compound & symmetry & system & functional & remark & result \\
\hline
*Hf(NH$_2$)I$_4$ → *Hf(NH$_2$)I$_3$ + *I on the Hf/N-terminated HfN(100) facet & - & - & harmonic transition-state theory on RPBE//rev-vdW-DF2 & - & log10 of the forward rate constant in s⁻¹ (200 °C) 9.6; log10 of the forward rate constant in s⁻¹ (300 °C) 10.1; log10 of the forward rate constant in s⁻¹ (400 °C) 10.5; log10 of the backward rate constant in s⁻¹ (300 °C, per site at unit coverages) 2.3 \\
amorphous mixed oxide of indium, gallium and zinc in the atomic proportions 3:2:1 & - & O atom (bonded to 1 In and 2 Ga; 3.49 Å from the defect) at interstitial H (charge -1; as H on metal; nearest metals Zn at 1.8 Å, In at 1.8 Å, In at 2.7 Å, Zn at 3.3 Å and Zn at 3.3 Å) & HSE06 on r2SCAN geometries & such values missed their lab check; a learned potential made the glass; usually not the lowest form at this charge & quadrupole coupling C_Q of ¹⁷O 5.77 MHz \\
low-cristobalite SiO$_2$(101) (single-silanol coverage: 4.9 nm⁻²) & - & band of the O-H stretch of weakly hydrogen-bonded OH bonded to Si (2 modes per cell) at the reacting site after the step O-H* + HfCl4 → O-HfCl3* + HCl, supercell cross-section 1.6 nm² & rev-vdW-DF2 & the product may have lower forms & mean length of the stretching bonds 0.974 Å \\
(0001) face of wurtzite-structure ZnO after hydroxylation, carrying 5.6 OH bridges per nm² & - & surface Zn atom (bonded to 3 O, and to O of the adsorbate; 1.2 Å below the adsorbate-free surface's top heavy atom) beside reacted H2O2 (split into HO2 (on Zn) and H (on O)), surface concentration Γ = 0.92 nm⁻² & r2SCAN ΔSCF on r2SCAN+rVV10 geometries & the slab has an unscreened polarization field; other products may be lower & final-state (screening) part of the Zn 2p3/2 shift (relative to the substrate's own line) 0.19 eV \\
Si3Ge (P-4m2) with Bi on 0.521% of the Si sites (1.9×10²⁰ cm⁻³) & - & ordered alloy, periodic array of neutral dopants, site beside 2 Si and 2 Ge, at the undoped r2SCAN lattice, site symmetry mm2, no spin-orbit coupling & r2SCAN & not checked against measurements; another form is close in energy, and other methods may prefer it; the sampled k-points may miss some valleys & Fermi level above the conduction band edge (undoped host with as many electrons in jellium) 0.225 eV \\
4H-carborundum & - & Mg$_{Si}$-Sc$_{Si}$ complex, lowest-energy structure taken separately for each charge & DD-r2SCAN & the spin is unsure; not checked against measurements & lowest principal value of the elastic dipole (positive if it expands the crystal) (charge +1, Fermi level at the valence band top) 15.7 eV; middle principal value of the elastic dipole (positive if it expands the crystal) (charge +1, Fermi level at the valence band top) 29.0 eV; highest principal value of the elastic dipole (positive if it expands the crystal) (charge +1, Fermi level at the valence band top) 29.4 eV \\
hexagonal Ta$_5$N$_6$ & P6$_3$/mcm, no. 193 & C$_{i}$ diffusion, kick-out configuration with C in place of N at the energy minimum, transport in the fastest direction, lying within the (001) plane & PBEsol + harmonic transition-state theory on rescaled r2SCAN geometries and vibrations & not checked against measurements; the real crystal is probably full of vacancies, unlike this ideal one; most of the impurity would be trapped at vacancies, so a measured diffusivity would be lower & log10 of the diffusivity in m²/s (100 °C) -50.1; log10 of the diffusivity in m²/s (400 °C) -30.1; log10 of the diffusivity in m²/s (800 °C) -20.8; activation energy of diffusion (Arrhenius slope at 400 °C) 3.32 eV; log10 of the diffusion prefactor D0 in m²/s (400 °C) -5.2 \\
a-La$_2$O$_3$ & - & reaction La-O + CH3OH → La-OCH3 + H-O of one molecule with one La-O bond, averaged over 2 representative bonds & rev-vdW-DF2 on r2SCAN+rVV10 geometries & the same calculation in r2SCAN+rVV10 missed its lab check on reaction energies; a learned potential made the glass; the search is unsure in glasses with a metal; many such bonds gave no path; at some sites the attacked bond doesn't fully break; at some sites the search may have missed a lower form & reaction energy (from the free gas and the empty glass, negative if favourable) 0.63 eV \\
a 6-atom Mg cluster on bare MgO(100) & - & lowest heaped or upright form & r2SCAN+rVV10 & - & shortest Mg-Mg distance within the cluster 2.92 Å; shortest distance to a surface O atom 2.11 Å; net Hirshfeld spin moment on the cluster 1.1 μB; adhesion energy against the free cluster frozen in this shape (positive if bound) 2.79 eV \\
amorphous In-Ga-Zn oxide (In:Ga:Zn = 10:1:1) & - & O atom (bonded to 4 In; 2.99 Å from the defect) at an O vacancy (charge +2; the missing O was bonded to 3 In and 1 Ga; nearest metals Ga at 2.0 Å, In at 2.3 Å, In at 2.4 Å, In at 2.9 Å and In at 3.5 Å) & r2SCAN & such values missed their lab check; a learned potential made the glass; includes a lasting rearrangement of the glass; the sign means little, as η is near 1 & quadrupole coupling C_Q of ¹⁷O -2.16 MHz; field-gradient asymmetry η 0.98 \\
amorphous In-Ga-Zn oxide (In:Ga:Zn = 2:1:1) & - & O atom (neighbours Zn at 1.87 Å (which has 4 O), Ga at 1.95 Å (5 O), Zn at 2.07 Å (4 O), In at 2.28 Å (5 O); 2.17 Å from the defect) at an O vacancy (charge +2; the missing O was bonded to 1 In, 1 Ga and 2 Zn; nearest metals Zn at 1.9 Å, Ga at 2.0 Å, In at 2.0 Å, Zn at 2.7 Å and Zn at 3.7 Å), 1 eV broadening, energy scale calibrated to ZnO's measured peak & LAK with a full core hole on r2SCAN geometries & such values missed their lab check; a learned potential made the glass; includes a lasting rearrangement of the glass & onset of the O K-edge absorption (where the cross-section reaches 0.25 Mb) 531.75 eV; centroid of the O K-edge absorption (over 528 to 548 eV) 538.66 eV; peak energy of the O K-edge absorption (1st of 2 peaks) 534.7 eV; peak energy of the O K-edge absorption (2nd of 2 peaks) 545.1 eV \\
In-Zn-O in the amorphous phase (In:Zn at. ratio 2:1) & - & O atom (bonded to 4 In; 3.15 Å from the defect) at an O vacancy holding one H (charge -1; as H on metal; the missing O was bonded to 3 In; nearest metals In at 1.8 Å, In at 2.1 Å, In at 2.7 Å, In at 3.5 Å and In at 3.6 Å) & r2SCAN & not checked against measurements; a learned potential made the glass; it may ionize in a larger cell; metals trap two of the electrons, and in HSE06 such forms are almost never as stable as charge +1; without the cell's charged background, about 0.2 eV higher per unit of positive charge; with the core hole its sign may differ & initial-state O 1s binding-energy shift (relative to its element's mean in the defect-free film) 0.15 eV; initial-state O 1s binding-energy shift (relative to the same atom without the defect) -0.15 eV \\